RbUSbO6 [P4_1, No. 76], temperature: 300
functional: Boltzmann equation in r2SCAN
mean lattice thermal conductivity in r2SCAN at 300 K: 0.97 W/(m K)
lattice thermal conductivity in its worst direction at 300 K by the Boltzmann equation in r2SCAN: 0.89 W/(m K)
ratio of the best direction's lattice thermal conductivity to the worst's at 300 K by the Boltzmann equation in r2SCAN: 1.27
mean width of the phonons, as a share of their frequency, in r2SCAN at 300 K: 4.7 %
share of the lattice thermal conductivity that is tunnelling between modes at 300 K by the Boltzmann equation in r2SCAN: 52.00 %

MgGeF6 [R-3, No. 148], temperature: 300
functional: Boltzmann equation in r2SCAN
mean lattice thermal conductivity in r2SCAN at 300 K: 7.9 W/(m K)
lattice thermal conductivity in its worst direction at 300 K by the Boltzmann equation in r2SCAN: 7.04 W/(m K)
ratio of the best direction's lattice thermal conductivity to the worst's at 300 K by the Boltzmann equation in r2SCAN: 1.35
mean width of the phonons, as a share of their frequency, at 300 K by the Boltzmann equation in r2SCAN: 2.07 %
share of the lattice thermal conductivity that is tunnelling between modes at 300 K by the Boltzmann equation in r2SCAN: 4.18 %

BeGa2GeN4 [I-42m, No. 121], temperature: 300
functional: Boltzmann equation in r2SCAN
mean lattice thermal conductivity in r2SCAN at 300 K: 77.5 W/(m K)
lattice thermal conductivity in its worst direction at 300 K by the Boltzmann equation in r2SCAN: 74.12 W/(m K)
ratio of the best direction's lattice thermal conductivity to the worst's at 300 K by the Boltzmann equation in r2SCAN: 1.14
mean width of the phonons, as a share of their frequency, at 300 K by the Boltzmann equation in r2SCAN: 0.29 %
share of the lattice thermal conductivity that is tunnelling between modes at 300 K by the Boltzmann equation in r2SCAN: 0.14 %

B2AsP [P-4m2, No. 115], temperature: 300
functional: Boltzmann equation in r2SCAN
mean lattice thermal conductivity in r2SCAN at 300 K: 408.9 W/(m K)
lattice thermal conductivity in its worst direction at 300 K by the Boltzmann equation in r2SCAN: 344.43 W/(m K)
ratio of the best direction's lattice thermal conductivity to the worst's at 300 K by the Boltzmann equation in r2SCAN: 1.28
mean width of the phonons, as a share of their frequency, at 300 K by the Boltzmann equation in r2SCAN: 0.10 %
share of the lattice thermal conductivity that is tunnelling between modes at 300 K by the Boltzmann equation in r2SCAN: 0.03 %

ZnGa2GeN4 [I-42m], temperature: 300
functional: Boltzmann equation in r2SCAN
mean lattice thermal conductivity in r2SCAN at 300 K: 88.5 W/(m K)
lattice thermal conductivity in its worst direction at 300 K by the Boltzmann equation in r2SCAN: 86.90 W/(m K)
ratio of the best direction's lattice thermal conductivity to the worst's at 300 K by the Boltzmann equation in r2SCAN: 1.06
mean width of the phonons, as a share of their frequency, at 300 K by the Boltzmann equation in r2SCAN: 0.39 %
share of the lattice thermal conductivity that is tunnelling between modes at 300 K by the Boltzmann equation in r2SCAN: 0.20 %

RbSnBi [C222_1, No. 20], temperature: 300
functional: Boltzmann equation in r2SCAN
mean lattice thermal conductivity in r2SCAN at 300 K: 0.27 W/(m K)
lattice thermal conductivity in its worst direction at 300 K by the Boltzmann equation in r2SCAN: 0.26 W/(m K)
ratio of the best direction's lattice thermal conductivity to the worst's at 300 K by the Boltzmann equation in r2SCAN: 1.08
mean width of the phonons, as a share of their frequency, at 300 K by the Boltzmann equation in r2SCAN: 4.48 %
share of the lattice thermal conductivity that is tunnelling between modes at 300 K by the Boltzmann equation in r2SCAN: 14.08 %

CdIn2SnP4 [I-42m], temperature: 300
functional: Boltzmann equation in r2SCAN
mean lattice thermal conductivity in r2SCAN at 300 K: 27.3 W/(m K)
lattice thermal conductivity in its worst direction at 300 K by the Boltzmann equation in r2SCAN: 27.27 W/(m K)
ratio of the best direction's lattice thermal conductivity to the worst's at 300 K by the Boltzmann equation in r2SCAN: 1.01
mean width of the phonons, as a share of their frequency, at 300 K by the Boltzmann equation in r2SCAN: 0.37 %
share of the lattice thermal conductivity that is tunnelling between modes at 300 K by the Boltzmann equation in r2SCAN: 0.34 %

Gd3AsO3 [C2/m, No. 12], temperature: 300
functional: Boltzmann equation in r2SCAN
remark: without scattering by spins
mean lattice thermal conductivity in r2SCAN at 300 K: 2.7 W/(m K)
lattice thermal conductivity in its worst direction at 300 K by the Boltzmann equation in r2SCAN: 1.89 W/(m K)
ratio of the best direction's lattice thermal conductivity to the worst's at 300 K by the Boltzmann equation in r2SCAN: 2.15

SnGe2O6 [P-31m], temperature: 300
functional: Boltzmann equation in r2SCAN
mean lattice thermal conductivity in r2SCAN at 300 K: 30.5 W/(m K)
lattice thermal conductivity in its worst direction at 300 K by the Boltzmann equation in r2SCAN: 30.31 W/(m K)
ratio of the best direction's lattice thermal conductivity to the worst's at 300 K by the Boltzmann equation in r2SCAN: 1.02
mean width of the phonons, as a share of their frequency, at 300 K by the Boltzmann equation in r2SCAN: 0.84 %
share of the lattice thermal conductivity that is tunnelling between modes at 300 K by the Boltzmann equation in r2SCAN: 1.06 %

Be4As2Te [I-4m2], temperature: 300
functional: Boltzmann equation in r2SCAN
mean lattice thermal conductivity in r2SCAN at 300 K: 18.4 W/(m K)
lattice thermal conductivity in its worst direction at 300 K by the Boltzmann equation in r2SCAN: 10.71 W/(m K)
ratio of the best direction's lattice thermal conductivity to the worst's at 300 K by the Boltzmann equation in r2SCAN: 2.08
mean width of the phonons, as a share of their frequency, at 300 K by the Boltzmann equation in r2SCAN: 1.27 %
share of the lattice thermal conductivity that is tunnelling between modes at 300 K by the Boltzmann equation in r2SCAN: 0.91 %

B2O3 [Imm2, No. 44], temperature: 300
functional: Boltzmann equation in r2SCAN
mean lattice thermal conductivity in r2SCAN at 300 K: 140.4 W/(m K)
lattice thermal conductivity in its worst direction at 300 K by the Boltzmann equation in r2SCAN: 100.53 W/(m K)
ratio of the best direction's lattice thermal conductivity to the worst's at 300 K by the Boltzmann equation in r2SCAN: 1.98
mean width of the phonons, as a share of their frequency, at 300 K by the Boltzmann equation in r2SCAN: 0.38 %
share of the lattice thermal conductivity that is tunnelling between modes at 300 K by the Boltzmann equation in r2SCAN: 0.20 %
experiment: B2O3 (amorphous): thermal conductivity 0.58 W/(m K) (300 K)

Zn3BeS4 [P-4m2], temperature: 300
functional: Boltzmann equation in r2SCAN
mean lattice thermal conductivity in r2SCAN at 300 K: 20.2 W/(m K)
lattice thermal conductivity in its worst direction at 300 K by the Boltzmann equation in r2SCAN: 17.14 W/(m K)
ratio of the best direction's lattice thermal conductivity to the worst's at 300 K by the Boltzmann equation in r2SCAN: 1.26
mean width of the phonons, as a share of their frequency, at 300 K by the Boltzmann equation in r2SCAN: 1.08 %
share of the lattice thermal conductivity that is tunnelling between modes at 300 K by the Boltzmann equation in r2SCAN: 0.56 %

chalcopyrite-type ZnSiP2, temperature: 300
functional: Boltzmann equation in r2SCAN
mean lattice thermal conductivity in r2SCAN at 300 K: 27.7 W/(m K)
lattice thermal conductivity in its worst direction at 300 K by the Boltzmann equation in r2SCAN: 27.57 W/(m K)
ratio of the best direction's lattice thermal conductivity to the worst's at 300 K by the Boltzmann equation in r2SCAN: 1.01
mean width of the phonons, as a share of their frequency, at 300 K by the Boltzmann equation in r2SCAN: 0.62 %
share of the lattice thermal conductivity that is tunnelling between modes at 300 K by the Boltzmann equation in r2SCAN: 0.58 %

LaAgZnTeO6 [P21], temperature: 300
functional: Boltzmann equation in r2SCAN
mean lattice thermal conductivity in r2SCAN at 300 K: 1.77 W/(m K)
lattice thermal conductivity in its worst direction at 300 K by the Boltzmann equation in r2SCAN: 1.46 W/(m K)
ratio of the best direction's lattice thermal conductivity to the worst's at 300 K by the Boltzmann equation in r2SCAN: 1.35
mean width of the phonons, as a share of their frequency, in r2SCAN at 300 K: 5.1 %
share of the lattice thermal conductivity that is tunnelling between modes at 300 K by the Boltzmann equation in r2SCAN: 25.36 %

Cs2Li2HfO4 [C2/m, No. 12], temperature: 300
functional: Boltzmann equation in r2SCAN
mean lattice thermal conductivity in r2SCAN at 300 K: 0.76 W/(m K)
lattice thermal conductivity in its worst direction at 300 K by the Boltzmann equation in r2SCAN: 0.69 W/(m K)
ratio of the best direction's lattice thermal conductivity to the worst's at 300 K by the Boltzmann equation in r2SCAN: 1.25
mean width of the phonons, as a share of their frequency, at 300 K by the Boltzmann equation in r2SCAN: 6.30 %
share of the lattice thermal conductivity that is tunnelling between modes at 300 K by the Boltzmann equation in r2SCAN: 39.00 %

MgAl2SiAs4 [I-42m, No. 121], temperature: 300
functional: Boltzmann equation in r2SCAN
mean lattice thermal conductivity in r2SCAN at 300 K: 36.9 W/(m K)
lattice thermal conductivity in its worst direction at 300 K by the Boltzmann equation in r2SCAN: 36.66 W/(m K)
ratio of the best direction's lattice thermal conductivity to the worst's at 300 K by the Boltzmann equation in r2SCAN: 1.02
mean width of the phonons, as a share of their frequency, at 300 K by the Boltzmann equation in r2SCAN: 0.42 %
share of the lattice thermal conductivity that is tunnelling between modes at 300 K by the Boltzmann equation in r2SCAN: 0.21 %